DFT results

Compound	Space group	Case	Method	Remark	Result
MoNi5	Cmmm	(100) surface, 5.3 Å film	vdW-DF-C09	-	workfunction 4.42 eV
ZrNi₂In₅ intermetallic	I4/mmm, No. 139	-	PBEsol	-	average volume per atom 18.3 Å³/atom
Al2MnWO8	Cmmm	(100) surface, 9.3 Å film	r2SCAN	-	maximum atom-resolved spin moment 3.519 μ_B
Nb2Ni7	C2/m	-	r²SCAN+rVV10	-	density of states N(E) averaged over approximately EF ± 0.4 eV 0.846 states/eV per atom
RbCa2Cl5	Immm	neutral Cl vacancy (3-fold site), 32-atom cell	PBEsol	-	net magnetic moment of the simulation cell (spin only) 1 μ_B; maximum atom-resolved spin moment 0.059 μ_B
magnesium gold gallium selenide Mg₂AuGaSe₄	I4̄2m, No. 121	(100)-oriented surface, film thickness 5.9 Å	PBEsol	-	electron affinity χ 4.40 eV
uranium copper carbide UCuC₂	P4/nmm, No. 129	-	PBEsol+SOC	-	net spin moment 0.16 μB/atom
hafnium nickel germanide HfNiGe	Pnma, No. 62	-	r2SCAN	-	heat of formation -0.78 eV atom⁻¹
AsAu₂PSr₂ (112̄0)	P6̄m2, No. 187	film thickness 8.8 Å	TASK	-	E_vac − E_VBM 3.45 eV
Ag₃Al₇ intermetallic	C2/m, No. 12	(110)-oriented surface, film thickness 11.5 Å	PET-OMAD-S (machine-learned potential)	-	surface energy γ 1.00 J/m^2
Ti3Nb2C4	C2/m	(001) surface, 19.6 Å film	r2SCAN	-	mean distance to the closest neighbouring atom 2.101 angstrom; film thickness (nucleus to nucleus) 18.11 angstrom; smallest interatomic separation 2.033 angstrom
BaPd2Sb2	-	(100) film, about 7 Å thick, with Cu for the outermost Pd	PBEsol	-	workfunction 3.81 eV
Mg4La5Ag	P4/mmm	In substituting for Ag, 1 in 4	PET-OMat-S (machine-learned potential)	-	energy of substitution -0.56 eV
V₂Ru intermetallic	P3̄m1, No. 164	-	HSE06	doubtful: it includes the strain energy of another functional's geometry	heat of formation -0.35 eV atom⁻¹
barium strontium indium phosphide Ba₃SrIn₄P₄	I4mm, No. 107	-	HSE06	-	density of states N(E) averaged over approximately EF ± 0.4 eV 0.193 states/eV per atom; energy relative to the composition-weighted average of SrInP and BaInP in their P4/nmm forms 10.06 meV per atom
BaNi2Ga2	I4/mmm	-	PBEsol	-	lowest Γ-point phonon frequency excluding acoustic modes (imaginary reported as negative) 106.7 1/cm